DFT results

1. a free-standing (100) film of 7 cation layers cut from monoclinic (P21/c) HfO2, bare: HSE06 on r2SCAN+rVV10 geometries (remark: not checked against measurements; the k-mesh can miss a band edge) bulk-referenced EA on the higher-vacuum-level side of the slab 3.01 eV, electron affinity (EA) based on the bulk conduction band edge, on the side where the vacuum level is lower 2.75 eV
2. polar o-phase (Pca21) Hf0.5Zr0.5O2 (001) film with 6 layers of metal ions and vacuum on both sides, polar axis c, Hf and Zr in alternate planes, in-plane lattice relaxed, with areas as cut, with 1 × (OH⁻ added on the positive face and H⁺ added on the negative face) per 26 Å² cell: one-shot HSE06 on r2SCAN+rVV10 orbitals and geometries (remark: not checked against measurements; sensitive to the arrangement of H; the k-mesh can miss a band edge) electron affinity χ of the positively poled surface, referenced to the bulk conduction band minimum 1.73 eV, Eea relative to the bulk conduction-band edge (negatively polarised face) 1.54 eV
3. free-standing ZrO2 slab (parent phase: tetragonal P42/nmc, orientation: (112), cation layers: 8), top and bottom surfaces each with 3 NH3 added per 37 Å², Miller indices of the 3.6 × 3.6 × 5.2 Å cell: one-shot HSE06 on r2SCAN+rVV10 orbitals and geometries (remark: not checked against measurements; it may have no barrier to the lower form; some molecules are loosely bound and turn easily; sensitive to the arrangement of H; only metastable; the k-mesh can miss a band edge) electron affinity E_vac − EC (bulk EC, avg. of both faces) 0.43 eV